First-principles data

compound  space group  system  experimental value  functional  remark  result
cuprite Cu₂O (110)/cubic InP (110) heterojunction  -  -  -  r2SCAN+rVV10 with HSE06 band edges  -  valence band offset of Cu₂O with respect to InP -0.02 eV; conduction band offset of Cu₂O with respect to InP 0.55 eV
SrHfO3/PbSn0.5Ti0.5O3 on Sr0.5Pb0.5Zr0.75Hf0.25O3(001)  -  -  -  a dielectric-dependent hybrid + SOC  -  valence band offset of SrHfO₃ with respect to PbSn₀.₅Ti₀.₅O₃ -1.169 eV; calculated energy gap of SrHfO₃ 6.417 eV; calculated energy gap of PbSn₀.₅Ti₀.₅O₃ 2.931 eV
cubic Ag₂O (110) with a tetragonal MoSi₂ (001) overlayer  -  -  -  r2SCAN+rVV10  -  shortest interatomic distance across the interface 1.62 Å; dipole potential step across the interface 0.13 eV
4H-SiC with a Ba₀.₆In₀.₄O₁.₂ overlayer  -  -  -  dielectric-dependent PBE0  a learned potential made the glass  calculated band gap of the dielectric 3.709 eV
CdS₀.₇₅Te₀.₂₅/MgSe₀.₈₁₂₅Te₀.₁₈₇₅ heterojunction, coherently strained to (001)-oriented ZnTe  -  -  -  HSE06 + SOC  -  conduction band offset of MgSe₀.₈₁₂₅Te₀.₁₈₇₅ with respect to CdS₀.₇₅Te₀.₂₅ 1.118 eV; valence band offset of CdS₀.₇₅Te₀.₂₅ with respect to MgSe₀.₈₁₂₅Te₀.₁₈₇₅ 0.448 eV; calculated energy gap of CdS₀.₇₅Te₀.₂₅ 1.414 eV; calculated energy gap of MgSe₀.₈₁₂₅Te₀.₁₈₇₅ 2.980 eV
Zr-terminated orthorhombic perovskite-structured SrZrO₃ (010) covered by Na (110)  -  -  -  r2SCAN+rVV10  this method failed a lab check: a work of adhesion's change between two substrates  work of separation 0.66 J/m2; work of adhesion (capped at twice the metal surface energy) 0.53 J/m2; contact angle (CA) 0 °
Pm-3m AuZn(111) on P63/mmc YSF(0001)  -  -  -  r2SCAN+rVV10  -  shortest interatomic distance across the interface 2.08 Å; dipole potential step across the interface 0.03 eV
Sn in place of Si at the interface of NiSi(010) on Si(001)  -  1.69×10¹⁴ per cm²  -  r2SCAN  an idealized interface; this method failed its lab check  n-type Schottky barrier height 0.46 eV; barrier height for hole injection from the contact 0.32 eV
cubic InP (110) with a β-K₂SO₄ (010) overlayer  -  -  -  r2SCAN+rVV10  -  work of separation 0.53 J/m2; shortest interatomic distance across the interface 2.27 Å; dipole potential step across the interface -1.27 eV
rhombohedral CuInO₂ (011̄2)/orthorhombic AlGaN₂ (010) [wurtzite (10-10)] heterojunction  -  -  -  r2SCAN+rVV10 with HSE06 band edges  -  valence band offset of CuInO₂ with respect to AlGaN₂ 1.20 eV; conduction band offset of CuInO₂ with respect to AlGaN₂ -1.50 eV
delafossite PtCoO₂ (011̄2) contact to SiC (110) [F4̄3m]  -  -  -  r2SCAN+rVV10 with HSE06 band edges  this method failed a lab check: a barrier's change between two metals on one substrate  Schottky barrier Φ_n 0.58 eV; Schottky barrier Φ_p 1.64 eV
hexagonal InGaO₃ (0001) with a fcc Ni (111) overlayer  -  -  -  r2SCAN+rVV10  -  shortest interatomic distance across the interface 1.85 Å; dipole potential step across the interface -0.95 eV
Y₅Ge₃–O-terminated diamond (110) interface  -  -  -  r2SCAN  -  energy per unit interface area -4.49 J/m2
orthorhombic perovskite-structured LaInO₃ (010) covered by Co (0001)  -  -  -  r2SCAN+rVV10  the interface didn't stay intact  interfacial distance 1.45 Å
AlAs₀.₅P₀.₅/Al₀.₉₃₇₅Ga₀.₀₆₂₅As heterojunction, coherently strained to (001)-oriented Al₀.₉₃₇₅Ga₀.₀₆₂₅As  -  -  -  HSE06 + SOC  -  conduction band offset of Al₀.₉₃₇₅Ga₀.₀₆₂₅As with respect to AlAs₀.₅P₀.₅ 0.285 eV; valence band offset of AlAs₀.₅P₀.₅ with respect to Al₀.₉₃₇₅Ga₀.₀₆₂₅As -0.193 eV; calculated energy gap of AlAs₀.₅P₀.₅ 1.898 eV; calculated energy gap of Al₀.₉₃₇₅Ga₀.₀₆₂₅As 1.990 eV
hexagonal K₃Bi (0001) with a hexagonal MoS₂ (0001) overlayer  -  -  -  r2SCAN+rVV10  -  work of separation 0.45 J/m2; shortest interatomic distance across the interface 3.13 Å; dipole potential step across the interface 2.24 eV
cubic PtSn₂ (110) contact to zinc-blende AlSb (110)  -  -  -  r2SCAN+rVV10 with HSE06 band edges  this method failed a lab check: a barrier's change between two metals on one substrate  Schottky barrier Φ_n 1.04 eV; Schottky barrier Φ_p 0.51 eV
orthorhombic HfSi (110) contact to tetragonal Cu₂HgGeS₄ (110)  -  -  -  r2SCAN+rVV10 with HSE06 band edges  this method failed a lab check: a barrier's change between two metals on one substrate  Schottky barrier Φ_n 0.52 eV; Schottky barrier Φ_p 0.56 eV
tetragonal Bi₂O₂Se (112) with a tetragonal YSi₂ (001) overlayer  -  -  -  r2SCAN+rVV10  this method failed a lab check: work of separation  work of separation 0.83 J/m2
CsCl-type TlCl (100) with a tetragonal FePd (001) overlayer  -  -  -  r2SCAN+rVV10  -  shortest interatomic distance across the interface 2.93 Å; dipole potential step across the interface 0.90 eV
β-Mg₂V₂O₇ (001) with an anti-ThCr2Si2-type Gd₂BiO₂ (103) overlayer  -  -  -  r2SCAN+rVV10  this method failed a lab check: work of separation  work of separation 1.10 J/m2
P_Ge or P_Si at the Ge/Si(110) interface  -  0.8×10¹⁴ per cm²  -  r2SCAN  -  interfacial segregation energy (Si bulk reference) 0.02 eV; interfacial segregation energy (Ge bulk reference) -0.02 eV
mullite-type Bi₂Al₄O₉ (100) with a hexagonal Ta₄AlC₃ (0001) overlayer  -  -  -  r2SCAN+rVV10  this method failed a lab check: work of separation  work of separation 0.51 J/m2
WC-type ZrTe (101̄0) contact to cubic ScF₃ (110)  -  -  -  r2SCAN+rVV10 with HSE06 band edges  this method failed a lab check: a barrier's change between two metals on one substrate  Schottky barrier Φ_n 1.31 eV; Schottky barrier Φ_p 7.48 eV
4H-SiC with an AlO₁.₂₉N₀.₁₄ overlayer  -  -  -  r2SCAN with hybrid band edges  a learned potential made the glass  hole barrier height 2.382 eV
Ca₅Si₃–Si (111) interface, with segregated Te  -  -  -  r2SCAN with HSE06 band edges  this method failed its lab check  Schottky barrier Φ_n 0.39 eV; Schottky barrier Φ_p 0.73 eV
amorphous Ga2Hf2O7 on GaAs  -  -  -  dielectric-dependent PBE0  a learned potential made the glass; this method failed its lab check  calculated band gap of the dielectric 5.597 eV
AlInP₂  P4̄m2  -  Al0.5In0.5P (alloy, F-43m): smallest direct gap 2.61 eV (film, 6e+17 carriers per cm³, p-type cladding layer in laser structure, photoreflectance)  r2SCAN+rVV10  -  calculated SOC-corrected band gap 1.78 eV
crystalline Hf₃WN₄/HfO₂, with 4.5 O/nm² at the interface  -  -  -  r2SCAN with HSE06 band edges  a learned potential made the glass; doubtful  Schottky barrier Φ_p 3.769 eV
tetragonal BaMoO₄ (001)/cubic ScF₃ (100) heterojunction  -  -  -  r2SCAN+rVV10 with HSE06 band edges  -  valence band offset of BaMoO₄ with respect to ScF₃ 2.36 eV; conduction band offset of BaMoO₄ with respect to ScF₃ -0.91 eV
Bi in place of Ge or Si at the interface of Si0.5Ge0.5 on Si(110)  -  0.6×10¹⁴ per cm²  -  r2SCAN  the alloy is an ordered stand-in  interfacial segregation energy (Si bulk reference) -0.02 eV; bulk-to-interface segregation energy ΔE_seg (Si₀.₅Ge₀.₅ bulk reference) 0.00 eV
crystalline W₃Pt/ZrO₂, with 4.5 O/nm² at the interface  -  -  -  r2SCAN  a learned potential made the glass; this method failed its lab check  Φ_m,eff 4.477 eV